Simulation summary

We ran DFT-PBEsol on cubic PtSbTe in No. 198 and found that its net magnetization is 0.0 μ_B/atom.